Calculated properties

Task: estimate the hybrid DFT (HSE06) result for a rhodium substitutional on gallium in gallium monophosphide (GaP) (total spin moment of 3 μB in the -1 charge state and 2 μB in the -2 charge state).
Answer: trap level Et − Ev (1-/2-) 1.79 eV and trap depth Ec − Et (1-/2-) 0.47 eV

Q: What does HSE06 at r2SCAN's lattice give for a complex of a substitutional aluminum atom and a substitutional nitrogen atom in elemental silicon (Si) (charge -1, Cs symmetry, local vibrational mode: the 2nd highest of 2)?
A: The harmonic vibrational frequency (64-site supercell, single k-point) is 640 cm^-1.

Task: estimate the DFT (r2SCAN) result for a (210)-oriented surface of lithium fluoride (LiF) (space group Fm-3m) (slab thickness 16.1 Å, 1×1 surface unit cell, geometry optimized, interplanar distance at the cut 0.89 Å, mixed Li/F termination on both faces, Li at depth 1.00 Å from the uppermost atom).
Answer: out-of-plane displacement Δz from the bulk site (positive outward) -0.09 Å, in-plane displacement from the bulk position 0.06 Å, q_Bader 0.91 e and shortest Li-F interatomic distance 1.877 Å

Q: What does LAK ΔSCF on r2SCAN geometries give for an O atom (neighbours Zn at 1.88 Å (which has 4 O), Zn at 1.93 Å (3 O), In at 2.03 Å (5 O); 2.92 Å from the defect) at an O vacancy holding one H (charge -1; as H on metal; the missing O was bonded to 2 In and 2 Zn; nearest metals In at 2.0 Å, Zn at 2.0 Å, In at 2.1 Å, Zn at 2.3 Å and Ga at 3.4 Å) in amorphous oxide with a metal composition of In:Ga:Zn = 2:1:2 (remark: not checked against measurements; a learned potential made the glass; it may ionize in a larger cell; metals trap two of the electrons, and in HSE06 such forms are almost never as stable as charge +1; without the cell's charged background, about 0.2 eV higher per unit of positive charge)?
A: The ΔBE(O 1s) relative to the O mean in the defect-free film is -0.77 eV.

Q: What does HSE06 on r2SCAN+rVV10 geometries give for antipolar orthorhombic (Pbca) HfO2 with Y on 12.5% of the cation sites and compensating vacancies on 3.12% of the O sites (clamped to the polar phase's (001) plane at 0% biaxial strain, in its own lowest orientation, one quasi-random Hf28Y4O62 cell) (remark: not checked against measurements)?
A: The relative energy (polar Pca2_1 film = 0) is -1.7 meV per formula unit.

Q: What does DD-PBE0 on HSE06 geometries give for a complex of a gallium-on-arsenic antisite defect and a sulfur substitutional on arsenic in gallium monoarsenide (GaAs) (charge 0, spin 1/2, about C1 symmetry, nucleus: Ga with 1 Ga at 2.43 Å and 3 As at 2.46 to 2.51 Å, 2.43 Å from the atom with the most spin) (remark: sensitive to the k-mesh)?
A: The local spin population from Voronoi analysis is 0.062 electrons.

Q: What does HISS give for an O vacancy with added NH near the interface of amorphous SiO2 on amorphous InGaZnO4 (z = 2.2 Å into amorphous InGaZnO4, with z = 0 at interface 1) (remark: one site in one model; a lower structure may be missing; the passivant doesn't stay bonded at the defect; includes a wider rearrangement of the stack; an unsure charge correction; not checked against measurements)?
A: The passivation energy relative to N2 and H2 molecular reservoirs (negative = exothermic), EF at midgap of amorphous InGaZnO4 is -0.13 eV and the energy of the passivation reaction with NH3 that releases H2 (negative = exothermic), EF at midgap of amorphous InGaZnO4 is 1.09 eV.

Q: What does r2SCAN+rVV10 give for polar orthorhombic (Pca21) Hf0.5Zr0.5O2 with Lu on 6.25% of the cation sites and compensating vacancies on 1.56% of the O sites ((111) film at -2% biaxial strain, one quasi-random Hf15Zr15Lu2O63 cell, uniform polarization reversal with oxygen crossing the cation planes, through Pbcm) (remark: this method missed its lab check; real films switch at far lower fields)?
A: The Ec (intrinsic, max. path slope, forward) is 16.2 MV/cm and the intrinsic coercive field for backward switching, from the steepest slope of the energy path is 14.6 MV/cm.

Q: What does r2SCAN+rVV10 give for an O atom (in C4CrO4; bonded to C, and to Rh of the surface; one of 2 alike) of reacted Cr(CO)6 (split into C4CrO4 (on Rh) and 2 × CO (on Rh)) on adsorbate-free Rh(111) (surface coverage 1.01 nm⁻²) (remark: other products may be lower)?
A: The internuclear distance of the oxygen-carbon bond is 1.21 Å, the bond length between adsorbate O and surface Rh is 2.26 Å and the vertical position with respect to the top non-H surface atom prior to adsorption is 2.2 Å.

Task: estimate the DFT-PBEsol result for randomly placed Si vacancies in cobalt disilicide (CoSi2) (space group Fm-3m) (18% Si-site defects, equivalent to 12.1 in every 100 lattice sites, spins initialized ferromagnetically) (remark: the lattice partly rebuilt itself on relaxing; a cell changed shape, which a film might not allow; not fully relaxed).
Answer: mean absolute local magnetic moment 0.00 μ_B and largest local magnetic moment magnitude 0.01 μ_B

Task: estimate the PBEsol on r2SCAN geometries result for vacancy-mediated cobalt diffusion in zirconium(IV) carbide (ZrC) (space group Fm-3m) (Zr-site substitutional–vacancy pair, vacancy also on the Zr site) (remark: the same calculation in r2SCAN missed its lab check; a lower path may be missing).
Answer: extrinsic diffusion activation energy (fixed vacancy concentration) 1.79 eV

Q: What does r2SCAN with a full core hole give for an O atom (neighbours Ga at 1.89 Å (which has 4 O), Ga at 1.91 Å (4 O), Ga at 1.96 Å (5 O); 2.47 Å from the defect) at an O vacancy (charge +2; the missing O was bonded to 3 Ga; nearest metals Ga at 2.2 Å, Ga at 2.2 Å, Ga at 2.8 Å, Ga at 3.3 Å and Zn at 3.4 Å) in amorphous Ga-Zn oxide (Ga:Zn = 2:1) (remark: such values missed their lab check; a learned potential made the glass; includes a lasting rearrangement of the glass)?
A: The defect-induced shift of the same atom's O K-edge onset is -0.27 eV and the O K-edge NEXAFS centroid shift referenced to the same atom without the defect is -0.12 eV.

Task: estimate the r2SCAN on HSE06 geometries result for Fe on Hf's site in HfSiO4 (space group I41/amd) (charge -2, spin 2, about D2d symmetry, nucleus: O with 1 Si at 1.60 Å, 1 Hf at 2.15 Å and 1 Fe at 2.16 Å, 2.16 Å from the atom with the most spin, mean of 4 alike).
Answer: local spin population from Voronoi analysis 0.028 electrons

Task: estimate the r2SCAN ΔSCF on r2SCAN+rVV10 geometries result for an F atom (in FN; bonded to N) of reacted NF3 (split into FN (on Ge and Si), F (on Si) and F (on Ge)) on dimerized (100) surface of Si0.5Ge0.5 with (2×1) periodicity and one chlorine atom adsorbed on each dimer atom (surface coverage 0.82 nm⁻²) (remark: not checked against measurements; one random arrangement of the alloy; other products may be lower; less sure, as electrons probably drifted into a level that the hole pulls down).
Answer: F 1s binding energy shift relative to F bonded to N in gas-phase NF3 -3.84 eV and final-state contribution to the F 1s core-level shift relative to F bonded to N in gas-phase NF3 -3.43 eV

Q: What does DFT-PBEsol give for the band of the O-H stretch of OH bonded to Si (2 modes per cell) at the reacting site after the step O-Hf(C5H5)2Cl* + H2O → O-Hf(C5H5)2(OH)* + HCl (earlier: HfCp2Cl2 binds at O-H and loses Cl as HCl) on hydroxylated α-cristobalite SiO2(101) (single silanols, 4.9 OH/nm²) (lateral cell size 1.6 nm²) (remark: not checked against measurements; another conformer than in r2SCAN+rVV10; the product may have lower forms; rough, from few k-points)?
A: The integrated IR absorption intensity per cell, summed over both in-plane polarisations is 120 km/mol.

Task: estimate the harmonic transition-state theory on r2SCAN+rVV10//rev-vdW-DF2 result for the CH3CH2I* → C2H5* + I* step on ruthenium(0001) carrying 1.9 preadsorbed 1,3-cyclohexadiene (chd) molecules per nm² (1.59 nm² cell, chd: 1,3-cyclohexadiene) (remark: the same calculation in rev-vdW-DF2 missed its lab check on clean surfaces' barriers; any barrier to entering the layer is left out; further bonds break past the saddle).
Answer: log10 of the unblocked reaction probability per gas-surface encounter at 300 °C (no blocking by the layer) 0.0

Q: What does HSE06 on r2SCAN geometries give for an In atom (bonded to 5 O; 3.34 Å from the defect) at an O vacancy holding one H (charge +1; as H on metal; the missing O was bonded to 3 In; nearest metals In at 1.7 Å, In at 2.0 Å, In at 3.3 Å, Zn at 3.5 Å and In at 3.6 Å) in amorphous indium-zinc oxide (2:1 In:Zn) (remark: such values missed their lab check, which had only other elements; a learned potential made the glass; includes a lasting rearrangement of the glass)?
A: The indium-115 quadrupolar coupling C_Q is -227 MHz.

Q: What does HSE06 on r2SCAN geometries give for an O atom (bonded to 2 In and 1 Zn at 2.02 to 2.23 Å) in amorphous oxide with a metal composition of In:Ga:Zn = 2:1:3 (quenched sample no. 4, free of defects) (remark: such values missed their lab check; a learned potential made the glass)?
A: The NQCC C_Q for ¹⁷O is 4.61 MHz.

Task: estimate the binary-encounter-Bethe (BEB) theory on G0W0 levels//ωB97X-D3(BJ) result for gaseous BeBr2 (name: beryllium dibromide) (remark: this method missed its lab check).
Answer: total electron-impact ionization cross section at the peak 10.0 Å²

Task: estimate the PBEsol ΔSCF on r2SCAN+rVV10 geometries result for a C atom (in C5H7O2, which has no bond to the surface; bonded to H and 2 C) of reacted acetylacetone (enol) (split into C5H7O2 (with no bond to the surface) and H (on N)) on β-Si3N4(10-10) (4.5 NH2/nm², 4.5 NH/nm²) (surface coverage 0.76 nm⁻²) (remark: its lab check passed, but had no case like this; other products may be lower).
Answer: C 1s core ionization energy (relative to the vacuum level of the surface with no adsorbate, calibrated using one experimental peak) 288.19 eV

Q: What does r2SCAN+rVV10 give for the NiAl(110)-supported Mn_3 cluster (bare support) (lowest-energy flat-lying configuration)?
A: The r_min(Mn-Mn) within the cluster is 2.83 Å, the shortest distance to a surface Ni atom is 2.46 Å, the Bader charge transfer from the cluster to the support (positive when the cluster loses electrons) is 0.89 e, the total Hirshfeld spin moment of the cluster is 4.4 μ_B and the adhesion energy relative to the free cluster frozen in its supported geometry (positive = bound) is 6.95 eV.

Task: estimate the DFT (r2SCAN) result for a V_O–H complex near the Ge(001)/HfO2 interface (a-HfO2, 0.4 Å from interface 1 = upper Ge(001) surface in contact with HfO2) (remark: one site in one model; the passivant doesn't stay bonded at the defect; includes a wider rearrangement of the stack; not checked against measurements).
Answer: dissociation energy to release a free H atom with the Fermi level at midgap of Ge (positive if bound) 3.23 eV and dissociation energy to release a free H atom with the Fermi level at the CBM of Ge (positive if bound) 3.09 eV

Task: estimate the rev-vdW-DF2 result for SiH3CH3 adsorbed on Si-terminated IrSi(011) (axes b < a < c) precovered with 4.4 PF3 per nm² (1.57 nm² cell) (remark: this method missed its lab check on clean surfaces).
Answer: adsorption energy E_ads (negative = bound) -0.27 eV

Q: What does rev-vdW-DF2//r2SCAN+rVV10 give for the reaction O(surface) + F2(g) → 2 F(surface) + 1/2 O2(g) on tetragonal SrTiO3(001) (TiO2 termination), clean at the outset, after O→F exchange of 5.0 O per nm² with 2 F per O removed (lateral cell area of 1.21 nm²) (remark: not checked against measurements; a rebuilt layer, which a real surface needn't reach; the slab may be too thin)?
A: The integral reaction energy at this coverage, averaged from zero coverage is -5.17 eV.

Task: estimate the DFT (r2SCAN) result for P interface diffusion at the Cu(111) ∥ β-Si3N4(0001) CSL interface (lattices matched 9:1 by surface cells, in-plane rotation 0°, Si3N4 lattice strained to fit by -0.3% and -0.3%) (remark: this method missed its lab check; an idealized interface; may depend on the cell's width).
Answer: barrier to phosphorus migration by an interstitial or interstitialcy mechanism along [-101] 1.39 eV and barrier to phosphorus migration by an interstitial or interstitialcy mechanism along [1-21] 1.39 eV

Q: What does RPBE on r2SCAN geometries give for vacancy-mediated rhenium diffusion in Ni2Al3 (space group P-3m1) (Ni-site substitutional–vacancy pair, vacancy also on the Ni site) (remark: the same calculation in r2SCAN missed its lab check)?
A: The extrinsic diffusion activation energy (fixed vacancy concentration) is 2.18 eV.

Q: What does DD-PBE0 on HSE06 geometries give for a complex of a carbon substitutional on oxygen and a calcium substitutional on gallium in monoclinic gallium sesquioxide (charge 0, spin 1/2, on the O site with 3 Ga at a mean 1.91 Å and the Ga site with 6 O at a mean 2.00 Å, about C1 symmetry, nucleus: Ga with 5 O at 1.99 to 2.08 Å and 1 C at 2.06 Å, 2.06 Å from the atom with the most spin) (remark: the isotropic part lacks core polarization)?
A: The Fermi contact term for ⁶⁹Ga is -55.3 MHz and the dipolar hyperfine coupling T(⁶⁹Ga) (A∥ = A_iso + 2T) is 5.98 MHz.

Q: What does HSE06+D3(BJ) give for a near-interface V_O–H complex for a-Al2O3 on SnO(001) (z = 1.1 Å into amorphous Al2O3, with z = 0 at interface 1) (remark: one site in one model; one charge is only metastable; this method missed its lab check)?
A: The thermodynamic charge transition level ε(0/-1) referenced to the SnO valence band maximum is 0.49 eV.

Task: estimate the DD-PBE0 on HSE06 geometries result for a complex of a fluorine substitutional on oxygen and a scandium substitutional on hafnium in hafnium zirconate (HfZrO4) (space group Pc) (polar orthorhombic phase, Hf and Zr in alternate (001) planes, charge -1, spin 1/2, on the O site with 2 Hf and 1 Zr at a mean 2.11 Å, about C1 symmetry, nucleus: O with 2 Hf at 2.03 to 2.16 Å and 1 Zr at 2.12 Å, 3.51 Å from the atom with the most spin).
Answer: isotropic hyperfine parameter a for ¹⁷O -22.1 MHz, uniaxial hyperfine constant b of the oxygen-17 nucleus (A∥ = a + 2b) -3.38 MHz, electric quadrupole interaction constant eQV_zz/h of O-17 1.70 MHz and local spin population from Voronoi analysis 0.052 electrons

Q: What does r2SCAN+rVV10 give for vacancy-compensated Tb-doped Pca2₁ Hf0.5Zr0.5O2, Tb on 6.25% of cation sites and vacancies on 1.56% of O sites (fully relaxed Hf15Zr15Tb2O63 supercell, one special quasi-random structure) (remark: not checked against measurements)?
A: The unit-cell dimension a is 5.267 Å, the b-axis length is 5.057 Å and the unit-cell edge c is 5.093 Å.

Q: What does transition-state theory on rev-vdW-DF2//r2SCAN+rVV10 give for the etch step CH2F2(g) → CH2F (on 1 Sb) + F (on 1 Ga) (CH2F2 breaking its C-F bond) on pristine GaSb(110) (periodic slab with a lateral area of 1.58 nm²) (remark: not checked against measurements)?
A: The log₁₀ of the barrier-crossing rate (s⁻¹ per free site) from the gas phase at 25 °C and 1 Torr is -7.6, the log₁₀ of the barrier-crossing rate (s⁻¹ per free site) from the gas phase at 250 °C and 1 Torr is -3.5, the log₁₀ of the barrier-crossing rate (s⁻¹ per free site) from the gas phase at 600 °C and 1 Torr is -1.1, the log10(k/s⁻¹) for barrier crossing from the adsorbed state at 25 °C is -0.7, the log10(k/s⁻¹) for barrier crossing from the adsorbed state at 250 °C is 4.8 and the log10(k/s⁻¹) for barrier crossing from the adsorbed state at 600 °C is 7.7.

Task: estimate the ωB97M-V/SMD//B3LYP-D4 result for the aqueous-phase indium–phosphorus bond oxidation of In(OH)2(H2O)-PH2 (a model cluster for InP) with H2O2 as the oxidizing agent and H3O⁺ present (nonconcerted oxidation, 3 additional explicit H₂O, 1 M preformed etchant complex) (remark: this method missed its lab check; probably too high, as this functional overestimates saddles with a long O-O bond; the metal has fewer neighbors than in many solids, so may react far more easily than its film; the metal may hold too few waters; ωB97M-V's barriers on metals are below measured ones).
Answer: ΔG‡ at 25 °C (maximum rise in G from the reactants or any prior minimum) 109.8 kJ/mol and lg(k/s⁻¹) per bond from Eyring theory at 25 °C and c(preassociated etchant) = 1 mol/L -6.4